substitutional Ti_Hf defect at the (010) 180° domain wall of Pca2_1 Hf0.5Zr0.5O2, with the tetragonal pattern reversed and the polar layers in register, which is locally Pbca, cations ordered in planes that alternate along c, charge 0, defect at (0, 0, 0) of the non-polar parent's cell, one defect per 53 Å² of wall, wall moving with oxygen crossing the cation plane; PBEsol on r2SCAN+rVV10 geometries (remark: not checked against measurements); energy barrier for the domain wall to step through the defect in the easier direction: 0.629 eV; ΔE‡ of the domain-wall step through the defect, harder direction: 0.643 eV; overall energy barrier for the domain wall to pass the defect, easier direction: 0.772 eV; overall barrier to wall passage through the defect, higher-barrier direction: 0.772 eV; total barrier to moving the same area of domain wall with no defect present: 0.729 eV
polar orthorhombic (Pca21) ZrO2 with Ba on 3.12% of the cation sites and Nb on 6.25% of the cation sites, stress-free, one quasi-random Zr29Nb2BaO64 cell; r2SCAN+rVV10; ECN(O): 3.3; mean bond length around O: 2.138 Å
Mg segregant at the coincidence interface between Mo(110) and β-Si3N4(0001), substituting for Mo 0.8 Å from the interface plane, one solute atom per 1.05 nm², matched at 15:2 surface cells, rotated by 19.5°, Si3N4 strained by 3.6% and 1.5%; r²SCAN (remark: not checked against measurements; an idealized interface, with no sites tried inside the Si3N4); segregation energy from substitutional solution in bulk molybdenum (negative when the solute is bound): -0.95 eV
a-InGaZnO4 cooled at a rate of 270 × 10¹² K/s, Ga atom (bonded to 4 O; 3.69 Å from the defect) at interstitial H (charge -1; as H on metal; nearest metals Zn at 1.6 Å, Zn at 1.8 Å, In at 2.7 Å, Zn at 3.2 Å and Zn at 3.6 Å); HSE06 on r2SCAN geometries (remark: such values missed their lab check; a learned potential made the glass; the structure isn't a minimum in HSE06; usually not the lowest form at this charge); ⁷¹Ga NMR quadrupolar coupling parameter C_Q: 18.5 MHz
LuTe3 (lutetium tritelluride) (space group Cmcm), r2SCAN structure, axes a < c < b; HSE06 + Boltzmann transport with a constant mean free path (remark: the same calculation in r2SCAN missed its lab check; without dispersion, so weakly bound layers or chains may lie too far apart; so anisotropic that a polycrystal's value can lie far from the mean; numerically unsure, as it hardly conducts in one direction); single-band carrier concentration at 295 K from the absolute value of the mean RH: 1.92 ×10²² cm⁻³
bulk antipolar orthorhombic (Pbca) ZrO2; r2SCAN+rVV10 (remark: not checked against measurements); volume per cation: 33.68 Å³; energy above the bulk monoclinic (P21/c) polymorph: 21.0 meV per cation
transition state in the aqueous cleavage of the Ga-O bond of Ga(OH)F(H2O)-OGa(OH)2(H2O) (a cluster model of Ga2O3) by water, 3 further explicit waters, in pure water, hydrolysis; at this point: Ga-O breaks; B3LYP-D4/C-PCM; Ga-O bond distance (bond to the leaving group): 2.827 Å; imaginary-mode frequency νi (magnitude): 80 cm-1
HfO2 on In-terminated InP(001), O atom (bonded to 4 Hf at 2.17 to 2.28 Å; 1.7 Å into the amorphous HfO2 from the interface) in a stack; r2SCAN ΔSCF on HSE06 geometries (remark: atoms' shifts narrowly missed their lab check; one small model of the interface); O 1s XPS peak shift towards higher binding energy from the average position inside the amorphous HfO2: -0.06 eV
F adatom on freestanding monolayer 1T-PtSe2; HSE06 (remark: not checked against measurements); binding energy of the free neutral atom to the sheet (positive if bound): 1.79 eV
amorphous Ga-Zn oxide (Ga:Zn = 1:1), O atom (bonded to 2 Ga and 1 Zn at 1.83 to 2.01 Å), defect-free, quenched sample 2; r2SCAN with semicore states (remark: such values missed their lab check; a learned potential made the glass); NQCC C_Q for ¹⁷O: 6.11 MHz
single Mo_ad on TiN(111) + 1 ML O (adlayer at the next N lattice positions); RPBE (remark: the same calculation in r2SCAN+rVV10 missed its lab check on barriers; an idealized termination); Ed (hopping, easiest direction): 1.045 eV
amorphous-phase Sc2O3, reaction Sc-O + H2O → Sc-OH + H-O of one molecule with one Sc-O bond, at one 2.14 Å bond picked as typical, with the attacked Sc bonded to 6 O, and the leaving O to 4 Sc at angles of 97°, 98° and 118° to the bond; transition-state theory on r2SCAN+rVV10 (remark: not checked against measurements; a learned potential made the glass; other bonds change too; the search is unsure in glasses with a metal; rough, as the saddle's unstable mode wasn't resolved; the attacked bond doesn't fully break; no tunnelling or back reaction); log10(k/s⁻¹) at 400 °C, with the molecule already next to the bond: 12.1; log10 of the reaction rate per bond in s⁻¹ at 400 °C, in equilibrium with the gas at 1 bar: -7.6; log10(k/s⁻¹) at 900 °C, with the molecule already next to the bond: 12.6; log10 of the reaction rate per bond in s⁻¹ at 900 °C, in equilibrium with the gas at 1 bar: -2.4